First-principles data

| Crystal | Case | Theory | Remark | Defect level (+1/-1) above EV of a-InGaZnO₄ [eV] |
|---|---|---|---|---|
| interstitial H near the interface of amorphous SiO₂ on amorphous InGaZnO₄ (model 2) | 0.8 Å into the amorphous InGaZnO4 from interface 2, bonded to 1 O at charge +1, bonded to 1 Ga + 1 In at charge -1 | TASK | one site in one model; one charge is only metastable; the glass itself may hold the carrier; its depth differs with its charge; the same calculation in HSE06 missed its lab check | 2.62 |